[HSE06 ΔSCF on r²SCAN geometries] non-crystalline In–Ga–Zn oxide with [In]:[Ga]:[Zn] = 1:3:6, O atom (neighbours Ga at 1.81 Å (which has 4 O), Zn at 1.89 Å (4 O), Zn at 1.93 Å (3 O); 3.2 Å from the defect) at an O vacancy holding one H (charge -1; as H on metal; the missing O was bonded to 1 Ga and 3 Zn; nearest metals Zn at 1.7 Å, Ga at 1.8 Å, Zn at 2.1 Å, Zn at 2.1 Å and Ga at 3.4 Å) (remark: not checked against measurements; a learned potential made the glass; it may ionize in a larger cell; metals trap two of the electrons, and in HSE06 such forms are almost never as stable as charge +1; without the cell's charged background, about 0.2 eV higher per unit of positive charge): O 1s XPS binding energy shift vs. the mean over O atoms in the defect-free film = -0.45 eV
[r²SCAN] amorphous indium tin oxide (In:Sn = 9:1 in atomic ratio) with interstitial hydrogen, 153-atom supercell, sample 4 (remark: a learned potential made the glass; not checked against measurements): arithmetic mean of the energies at all O sites, relative to the lowest-energy form found, at charge +1 = 0.72 eV, standard deviation of the energy over all O sites, charge +1 = 0.36 eV
[detailed balance with unit sticking on r²SCAN+rVV10//rev-vdW-DF2] AlCpCl2 adsorbed on Al/Ru-terminated RuAl(110) (remark: the same calculation in rev-vdW-DF2 missed its lab check on binding energies; an adsorbate's ring lies on the surface, and has nearly left its metal; the slab's lower magnetic state isn't used): log10(k_des/s⁻¹) at 200 °C = -20.3, log10(k_des/s⁻¹) at 300 °C = -13.5, log10(k_des/s⁻¹) at 400 °C = -8.7
[ωB97M-V/C-PCM//B3LYP-D4] the aqueous cleavage of the Si-H bond of SiF3-H by HF with H3O⁺, 3 further explicit waters, etchant at 1 mol/L, its parts already together, associative path (remark: this method missed its lab check): Gibbs free energy barrier at 25 °C (largest rise from the reactants or any preceding minimum) = 94.0 kJ/mol, lg(k/s⁻¹) per bond from Eyring theory at 25 °C and c(preassociated etchant) = 1 mol/L = -3.7
[HSE06 ΔSCF on r²SCAN+rVV10 geometries] fluorinated monoclinic HfO2(001), with 7.6 bridging F per nm², surface Hf atom (bonded to 4 O and 2 F, and to F of the adsorbate; 1.1 Å below the adsorbate-free surface's top heavy atom; one of 2 alike) beside reacted hexafluorobutadiene (split into C4F5 (on Hf and O) and F (on Hf)), coverage 0.95 per nm² (remark: its lab check passed, but had no case like this; one of several forms of this termination; the surface is metastable, as it has a lower form; other products may be lower; less sure for a transition metal in a compound): Hf 4f7/2 binding energy shift relative to the substrate peak = 0.17 eV
[rev-vdW-DF2 with HSE06 band edges] stibnite (Sb2S3), O on the S site, at the 4c position, 3 × Sb at ⟨d⟩ = 2.63 Å, Δμ = 0 for every species exchanged, relative to its elemental phase (remark: a lower state may be missing; not checked against measurements): defect formation energy at mid-gap = -1.19 eV, thermodynamically stable charge state at E_F = E_VBM + E_g/2 = 0.00 e
[r²SCAN] non-crystalline In–Ga–Zn oxide with [In]:[Ga]:[Zn] = 3:1:1, O atom (bonded to 2 In and 2 Ga; to 1 In and 3 Ga without the defect; 2.64 Å from the defect) at an O vacancy holding two H (charge 0; as two H on metals; the missing O was bonded to 1 In and 2 Ga; nearest metals Ga at 2.0 Å, Ga at 2.2 Å, In at 2.7 Å, In at 3.4 Å and In at 3.6 Å) (remark: not checked against measurements; a learned potential made the glass; with the core hole its sign may differ): O 1s BE shift (initial state only) vs. mean O BE of the defect-free film = 0.12 eV, initial-state oxygen 1s core-electron binding energy minus that of the same atom without the defect = 0.26 eV
[r²SCAN+rVV10 on rev-vdW-DF2 geometries] bare Ag(111), ordered monolayer of the sulfonic acid C6H6O3S (R-SO3H → RSO3* + ½ H2, R = phenyl) (remark: not checked against measurements; a small difference, which magnifies errors): reaction energy per additional molecule as coverage goes from 3.47 to 3.97 nm⁻² (negative if favourable) = -2.1 eV, reaction energy per additional molecule as coverage goes from 3.97 to 4.63 nm⁻² (negative if favourable) = -2.1 eV
[rev-vdW-DF2] Al(N(CH3)2)3 adsorbed on Al/Ni-terminated NiAl(110) precovered with 8.5 CO per nm², in-plane cell area 1.64 nm² (remark: this method missed its lab check on clean surfaces): chemisorption or physisorption energy (negative if bound) = -0.66 eV
[DD-r²SCAN] tetragonal SrTiO3 (I4/mcm), vanadium (V, which isn't a vacancy) on Ti's site, net spin 1 μB at charge 0 and 2 μB at charge -1 (remark: depends on the cell's size; may include a distortion of the host itself; such values missed their lab check): emission FWHM at 0 K for hole capture in charge state -1 = 0.48 eV
[HSE06 on r²SCAN geometries] non-crystalline In–Ga–Zn oxide with [In]:[Ga]:[Zn] = 5:1:3, O atom (bonded to 2 In and 2 Zn; 3.45 Å from the defect) at interstitial H (charge -1; as a hydroxyl; nearest metals Zn at 2.3 Å, In at 2.6 Å, Ga at 2.8 Å, In at 2.9 Å and Zn at 3.0 Å) (remark: such values missed their lab check; a learned potential made the glass; it may ionize in a larger cell; metals trap two of the electrons, and in HSE06 such forms are almost never as stable as charge +1; the sign means little, as η is near 1): ¹⁷O C_Q = 0.55 MHz
[LDA on r²SCAN+rVV10 geometries] substrate-free film of 6 cation layers cut parallel to (0001) from a wurtzite-type ZnO crystal (P63mc), 2×2 supercell, 1 F⁻ adsorbed on the positive surface and as many H⁺ on the negative surface per 36 Å² cell (remark: not checked against measurements; unsure, as the film's gap is nearly or fully closed in r2SCAN+rVV10; includes the effect of the field from its faces' net charge): surface excess energy per unit area relative to the parent crystal and gaseous HF at 0 K, averaged over both sides = 0.882 J m⁻², ΔE vs. bulk WZ (P63mc) + free HF at 0 K = 165.9 meV per cation
[LDA on r²SCAN+rVV10 geometries] substrate-free Hf0.5Zr0.5O2 film with a thickness of 6 cation layers, cut parallel to the (001) plane of the polar Pca21 crystal, polar c axis, alternate Hf and Zr layers, 1 × 2 in-plane cell, OH⁻/H⁺ passivation (2 of each, OH⁻ on the positive face, H⁺ on the negative face), 2 Nd-for-Hf substitution and 1 O vacancy per 53 Å² cell, dopants in the middle of the film (remark: not checked against measurements; the doped film is only metastable; includes a rearrangement of a face; sensitive to the arrangement of H; its sign can depend on which middle layer the dopants took): doping-induced shift of the vacuum level at the positive polar face relative to that at the negative polar face = -1.12 eV
[r²SCAN] α-GaN, Mn–P complex (Mn(Ga)–P(N)), charge +2, C3v symmetry, local vibrational mode: the 2nd highest of 2, 2-fold degenerate, in a phonon gap: KE(defect P)/KE(mode) = 0.75, kinetic energy fraction of the mode localised on the largest contributor of the 3 Ga neighbours at 2.26 Å from the defect P = 0.07, 2nd highest kinetic energy distribution (KED) fraction among the 3 gallium atoms 2.26 Å from the defect's phosphorus = 0.07, mode KE fraction on one Ga at 2.26 Å from defect P (3rd highest of 3 values) = 0.07
[r²SCAN] cubic BAs, vanadium on the B site, energetically preferred configuration in each charge state (remark: not checked against measurements): diagonal component of the isotropic elastic dipole tensor, P_11 = P_22 = P_33 (charge state 0, positive for lattice expansion) = 15.6 eV
[r²SCAN with half a core hole] non-crystalline In–Ga–Zn oxide with [In]:[Ga]:[Zn] = 2:1:3, O atom (neighbours Ga at 1.84 Å (which has 4 O), Zn at 1.87 Å (4 O), In at 2.19 Å (6 O); 2.65 Å from the defect) at an O vacancy (charge +2; the missing O was bonded to 2 In and 1 Zn; nearest metals In at 2.3 Å, In at 2.5 Å, Zn at 2.8 Å, Ga at 2.9 Å and Ga at 3.0 Å) (remark: such values missed their lab check; a learned potential made the glass): change in oxygen K-edge X-ray absorption onset energy from that of the same atom without the defect = -0.48 eV, E_centroid(with defect) − E_centroid(without defect) for the same atom's O K-edge absorption = 0.41 eV
[r²SCAN] amorphous Ga-Zn oxide (Ga:Zn = 1:2), O atom (bonded to 3 Ga at 1.84 to 1.95 Å), defect-free, quenched sample 6 (remark: such values missed their lab check; a learned potential made the glass): ¹⁷O C_Q = 5.81 MHz, asymmetry parameter η of the electric field gradient tensor = 0.28
[r²SCAN] wurtzite AlN, C on the Al site, μ_tot(q = +1) = 0 μB, μ_tot(q = 0) = 1 μB (remark: this method missed its lab check): ε(0/+) − E_v = 3.20 eV, E_c − ε(0/+) = 1.70 eV
[GGA-PBEsol] titanium at the Σ7 (111) twist grain boundary in fcc Cu, areal solute density 0.86 atoms/nm² (remark: the same calculation in r2SCAN missed its lab check): minimum segregation energy over all sites, relative to the most stable bulk Cu site (negative if bound) = -0.21 eV
[PBEsol on r²SCAN geometries] TiC (Fm-3m), Fe migration by the vacancy mechanism, on Ti's site, paired with a vacancy of Ti: μ(Fe) at the transition state = 0.93 μB
[r²SCAN] non-crystalline In–Ga–Zn oxide with [In]:[Ga]:[Zn] = 4:2:3, O atom (bonded to 3 In; 3.51 Å from the defect) at an O vacancy holding one H (charge -1; as H on metal; the missing O was bonded to 3 In and 1 Zn; nearest metals In at 2.0 Å, In at 2.0 Å, Zn at 2.3 Å, In at 2.7 Å and Zn at 3.2 Å) (remark: not checked against measurements; a learned potential made the glass; it may ionize in a larger cell; metals trap two of the electrons, and in HSE06 such forms are almost never as stable as charge +1; without the cell's charged background, about 0.2 eV higher per unit of positive charge; with the core hole its sign may differ): O 1s BE shift (initial state only) vs. mean O BE of the defect-free film = -0.49 eV, initial-state oxygen 1s core-electron binding energy minus that of the same atom without the defect = -0.04 eV
[r²SCAN] non-crystalline In–Ga–Zn oxide with [In]:[Ga]:[Zn] = 10:1:1, In atom (bonded to 5 O; 3.75 Å from the defect) at interstitial H (charge +1; as a hydroxyl; nearest metals In at 2.6 Å, In at 2.6 Å, Zn at 2.7 Å, In at 2.8 Å and In at 3.3 Å) (remark: such values missed their lab check, which had only other elements; a learned potential made the glass): ¹¹⁵In quadrupolar coupling constant C_Q = 112 MHz, asymmetry parameter η of the electric field gradient tensor = 0.36
[rev-vdW-DF2//r²SCAN+rVV10] rhodium (100) surface, bare before adsorption, with 7.0 × 10¹⁴ S atoms/cm² adsorbed, removal of one surface atom as Rh(g), surface area of 1.15 nm² per cell (remark: not checked against measurements; an upper bound; its electronic state is in doubt; r2SCAN+rVV10's magnetism here may be an artefact): E_rem, lowest value among the sites found, any ligands sourced from the surface = 7.44 eV
[transition-state theory on r²SCAN+rVV10] vitreous WO3, reaction W-O + H2O → W-OH + H-O of one molecule with one W-O bond, for cleavage of one 1.76 Å bond selected for a low transition-state energy, where the attacked W has 5 O neighbors and the departing O has 2 W neighbors, with an W–O–W angle of 126° (remark: not checked against measurements; a learned potential made the glass; other bonds change too; its cells are open ones, with large voids; may be several orders of magnitude too high; the search is unsure in glasses with a metal; no tunnelling or back reaction): log10 of the rate constant in s⁻¹ from the pre-reaction complex at 25 °C = 8.3, base-10 logarithm of the per-bond reaction rate in s⁻¹ under equilibrium with the gas phase (p = 1 bar, T = 25 °C) = 8.3